Formula & Symmetry & Theory & Result \\
\hline
TlK2InCl4 & P2/m & DFT (LDA) & volume 28.7 Å³/atom \\
Sn2Zn4SeTe5 & #156 & DFT-PBEsol & E_f -0.23 eV/atom \\
cobalt(II) sulfide & #129 & rVV10 & net spin moment 0.23 μB per atom \\
CaMg2Se3 & #164 & DFT-PBEsol & static k value 15.5 \\